Simulation summary

With r²SCAN, we obtain for CoB2SnO6 in R-3 a largest spin moment on one atom of 2.683 μB.